{"formula": "Cs2TlMoF6", "sg": "No. 225", "xc": "HSE06 with independent particles", "Abbe value based on the HSE06 electronic structure": 42.4, "electronic dielectric constant ε∞ (HSE06, IPA)": 2.63, "linear absorption coefficient at a wavelength of 193 nm from HSE06 hybrid-functional bands [per μm]": 28.506}